First-principles data

DD-RSH-CAM run on Ba2AuO2Br [R-3m] finished: computed widest gap in the density of states around EF = 5.037 eV, computed energy separation between the highest filled and lowest empty states = 5.037 eV
PBEsol run on Au4InSb3 [Cm] finished: volume per atom = 21.6 Å3/atom